Compound & System & Theory & Remark & Binding energy (positive if bound) relative to interstitial F 4.8 Å into the Al0.25Ga0.75N (Fermi level at the VBM of Al0.25Ga0.75N) [eV] & Binding energy (positive if bound) relative to interstitial F 4.8 Å into the Al0.25Ga0.75N (Fermi level at mid-gap of Al0.25Ga0.75N) [eV] & Binding energy (positive if bound) relative to interstitial F 4.8 Å into the Al0.25Ga0.75N (Fermi level at the CBM of Al0.25Ga0.75N) [eV] \\
\hline
a Ga dangling bond (backed by three N) with added F near the interface of SiO2 on the polar faces of Al0.25Ga0.75N & 0.5 Å into the Al0.25Ga0.75N from interface 1, the metal face, (0001), of Al0.25Ga0.75N against SiO2 & HSE06 & one site in one model; the site was built around H, so may be tight; a lower structure may be missing; the passivant doesn't stay bonded at the defect; the defect moves or rebonds away from this site; not checked against measurements & 1.82 & 4.15 & 3.54 \\